{"compound": "Y on S's site in free-standing monolayer 2H-MoS2", "method": "r2SCAN+rVV10", "remark": "a lower bound, as the guest's own compounds aren't counted; not checked against measurements", "E_form (neutral, Mo-rich, hcp Y reservoir) [eV]": -0.15, "E_form (neutral, S-rich, hcp Y reservoir) [eV]": 1.23}
{"compound": "Mo on W's site beside an adatom of H in free-standing monolayer 2H-WSe2", "method": "HSE06 hybrid DFT", "remark": "the same atoms are lower as another defect; a lower bound, as the guest's own compounds aren't counted; not checked against measurements", "E_form (neutral, W-rich, Mo ref. bcc Mo, H ref. H2 gas) [eV]": 1.43, "E_form (neutral, Se-rich, Mo ref. bcc Mo, H ref. H2 gas) [eV]": -0.51}